DFT-LDA predicts that Cs2BaSi4 (Ima2) (remark: doubtful: it includes the strain energy of another functional's geometry) has a ΔE_f of -0.14 eV atom⁻¹.

GGA-PBE gives Zr2Nb3N5 (R-3m) a ΔE_f of -1.27 eV atom⁻¹.

GGA-PBEsol predicts that Cd1 S5 Zn4 (P3m1) has a ΔE_f of -0.75 eV atom⁻¹.

GGA-PBE predicts that SnGeSi14 (Amm2) has a ΔE_f of 0.04 eV atom⁻¹.